Calculated properties

formula & symmetry & case & functional & remark & result \\
\hline
cubic InAs (indium arsenide) & F$\bar{4}$3m & interstitial copper at an intrinsic stacking fault on the (111) plane, charge state +1 & r2SCAN (VASP) & - & Bader charge on Cu at the most stable fault site 0.2 e; distance from Cu to its nearest As neighbour at the most energetically favourable site in the fault 2.480 Å; Bader charge of Cu far from the fault 0.2 e; smallest copper–arsenic separation well away from the fault 2.490 Å \\
bare Cu(111) & - & surface Cu atom (bonded to H and 9 Cu, and to Si of the adsorbate; level with the adsorbate-free surface's top heavy atom; one of 3 alike) beside intact adsorbed Si3H8, coverage 1.14 per nm² & r2SCAN on r2SCAN+rVV10 geometries & partly dissociated, with a bond stretched by over 18% & atoms-in-molecules (AIM) charge on Cu in the ground state 0.01 e; q$_{Bader}$(Cu) with the core hole (hole charge included) 0.52 e; difference between the highest and lowest initial-state Cu 2p3/2 shifts of like atoms 0.21 eV \\